| crystal | space group | case | theory | remark | result |
|---|---|---|---|---|---|
| SrSiAs2 (110) | #122 | 12.6 Å film | HSE06 | - | calculated E_g^dir 1.991 eV |
| intermetallic ZnGaBi | #216 | neutral Zn-on-Bi antisite defect, 24-atom cell, from the pure elements | r2SCAN | doubtful | formation enthalpy 0.3 eV |
| manganese palladium platinum oxide MnPdPtO6 | #149 | - | HSE06 | - | net magnetization 0.3 μ_B/atom |
| Pt5AgSi | P4/mmm | Ga substituting for Si, 1 in 4 | r2SCAN | - | DOS near E_F (about ±0.4 eV) 0.700 states/eV per atom |
| intermetallic TaIr2 | - | slab model of the (010) surface, about 12 Å thick, with Co for the outermost Ir | r2SCAN | - | DOS near E_F (about ±0.2 eV) 0.516 states/eV per atom; spin polarization P close to the Fermi level -18.36 %; maximum local spin moment 1.660 μB |
| Cd3S2Se (010) | #9 | 10.9 Å film | PBEsol | - | calculated E_g^dir 1.298 eV |
| barium bismuth selenide Ba8Bi5Se | #82 | neutral interstitial He, 28-atom cell, from the pure elements | r2SCAN | - | formation enthalpy 0.5 eV |
| Li2CoGeS4 | Pc | P substituting for S (site 1 of 4), 1 in 16 | r2SCAN | - | substitution energy E_sub 2.3 eV |
| RhSbSe4 | C2/m | sheet, 3 layers | r²SCAN+D3(BJ) | - | EA 5.0 eV |
| potassium silver gold sulfide K2AgAuS2 | #12 | (010)-oriented surface, 9.5 Å film | HSE06 | - | surface formation energy 0.2 J/m2 |
| titanium tungsten boride TiWB2 | #38 | (110)-oriented surface, 4.4 Å film | PBEsol | - | nearest-neighbor distance averaged over all atoms 2.014 Å; separation of the film's two opposite outermost atomic planes 3.177 Å; smallest interatomic separation 1.767 Å |
| Mg3Zn3SeO5 | #155 | - | PBEsol+D3 | - | electron band mass 0.18 m_e |
| Sc2GeSe4 | #160 | neutral Se vacancy (site 4 of 4), 28-atom cell, from the pure elements | HSE06+D3(BJ) | doubtful: it includes the strain energy of another functional's geometry | formation enthalpy 4.4 eV |
| silver chromium telluride AgCrTe2 | #166 | (11-20)-oriented surface, 5.9 Å film | LDA | - | DOS near E_F (about ±0.2 eV) 0.323 states/eV per atom; spin polarization P close to the Fermi level 94.15 %; maximum local spin moment 3.792 μB |
| Ta2Mo3C2N3 | #156 | - | HISS | doubtful | DOS near E_F (about ±0.4 eV) 0.163 states/eV per atom |
| intermetallic YRu3AlSn | #187 | substitutional Ga on the Al site, 1 in 6 | r2SCAN | - | DOS near E_F (about ±0.4 eV) 1.076 states/eV per atom |
| La2Pt3NiIn2 | P3m1 | (11-20) surface, 6.9 Å film | HISS | - | calculated energy band gap 0.0 eV |
| ZrTeS4 | - | sheet | PBEsol | - | EA 4.8 eV |
| intermetallic Ta5WMo6 (001) | #71 | 20.3 Å film | r2SCAN | - | nearest-neighbor distance averaged over all atoms 2.742 Å; separation of the film's two opposite outermost atomic planes 18.04 Å; smallest interatomic separation 2.698 Å |
| barium cerium nitride BaCeN2 | #194 | (11-20)-oriented surface, 9.1 Å film | PBEsol | - | surface formation energy 0.9 J/m2 |
| GaBP2 | #156 | neutral Ga vacancy (site 2 of 2), 32-atom cell, from the pure elements | HSE06 | doubtful: it includes the strain energy of another functional's geometry | formation enthalpy 2.5 eV |
| intermetallic VPd12Ag3 | #123 | neutral Ag vacancy (site 2 of 2), 32-atom cell, from the pure elements | MS-PBEl | doubtful: it includes the strain energy of another functional's geometry | formation enthalpy 1.5 eV |
| calcium yttrium sulfide CaYS2 | #123 | (110)-oriented surface, 5.5 Å film | r2SCAN | doubtful | WF 2.0 eV |
| lanthanum gallium antimonide La4GaSb | #15 | - | optB88-vdW | - | DOS near E_F (about ±0.4 eV) 1.161 states/eV per atom |
| intermetallic BaMg2Au | - | slab model of the (001) surface, about 13 Å thick (on the ordered crystal's own axes), with In for the outermost Mg | HSE06 | - | WF 3.6 eV |
| intermetallic Ag3Cu7 | #166 | substitutional Mg on the Ag site (next to 9 Ag and 3 Cu), 11.1% Mg | r²SCAN+SOC | - | DOS near E_F (about ±0.4 eV) 0.284 states/eV per atom |
| Hf4SSe6Te | P3m1 | neutral Se vacancy (site 5 of 6), 36-atom cell, from the pure elements | rVV10 | - | formation enthalpy 3.6 eV |
| CeNiB4 | I4/mmm | neutral Ni vacancy, 24-atom cell | N12 | - | DOS near E_F (about ±0.4 eV) 1.138 states/eV per atom |
| intermetallic ScZn2Ga | #123 | substitutional Pb on the Ga site, 1 in 8 | r2SCAN | - | DOS near E_F (about ±0.4 eV) 0.478 states/eV per atom |
| MgCd4S3Se2 | #1 | neutral Se vacancy (site 2 of 2), 30-atom cell, from the pure elements | AM05 | doubtful: it includes the strain energy of another functional's geometry | formation enthalpy 2.7 eV |
| ThNCl | P4/nmm | (100) surface, 12.1 Å film | HSE06 | - | EA 1.5 eV |
| intermetallic Ta2MoCo9 (0001) | #164 | 6.2 Å film | HSE06 | - | calculated energy band gap 0.0 eV |